Pb5C3Ge2 in P3m1, #156 (P = 4.5 GPa) was studied in rev-vdW-DF2, where its change in volume equals -7.072 %. Within PBEsol, Ni3Fe in R-3m (at 3 GPa) is found to have a change in volume of -1.358 %. ordered Sc0.25Al0.75N in P3m1, #156 (P = 16 GPa) was studied in PBEsol, where its change in volume equals -7.325 %. Within PBE, PbTiN2 in R-3m, #166 (P = 2 GPa) is found to have a change in volume of -1.247 %.